1. Na3RhH6 [No. 62]: r2SCAN phonon cutoff frequency 2007 1/cm, phonon band center 695 1/cm, TD derived from the average phonon frequency 1334 K, maximum phonon gap 504 1/cm, zero-point energy (ZPE) 129.3 meV per atom, constant-volume specific heat capacity at 298 K 0.779 J/g·K
2. SrB2S4 [No. 14], negative charge carriers (e⁻): HSE06 with spin–orbit coupling maximum PF/τ at 300 K 9.0 ×10¹⁰ W/(m K² s), maximum PF/τ at 600 K 15 ×10¹⁰ W/(m K² s), maximum PF/τ at 900 K 16 ×10¹⁰ W/(m K² s)